Computed values

| formula | space group | case | functional | remark | result |
|---|---|---|---|---|---|
| Sc2MnGe2 | P4/mbm | (100)-oriented surface, 6.5 Å film | HISS | not the ground state; doubtful | degree of spin polarisation around EF 49.41 % |
| CoNi2InSb | P-6m2 | Sn substituting for In, 1 in 6 | PBEsol | doubtful | total magnetization of the cell 2.19 μ_B |
| Rb2GeClBr3 | Immm | - | vdW-DF2 | - | elastic Debye temperature θD 148.1 K |
| CdHg3ZnTe5 | Imm2 | - | HSE06 | - | V/N 34.0 Å3/atom |
| Cr2CuAgSbS6 | C2 | - | PBEsol | - | magnetization M 0.45 μB/atom |
| In2Ga2BAs5 | Cm | (010) surface, 5.9 Å film | HSEsol | - | CBM depth below vacuum 4.67 eV |
| Ti2WAl | Fm-3m | Nb_Ti, 1 in 16 | rev-vdW-DF2 | - | density of states within about 0.4 eV of the Fermi energy 0.678 states/eV per atom |
| Ru2Co3Ni2 | Cm | (010) surface, 7.1 Å film | r2SCAN | - | density of states within about 0.2 eV of the Fermi energy 0.954 states/eV per atom; degree of spin polarisation around EF -39.52 %; largest local magnetic moment (spin contribution) 2.155 μ_B |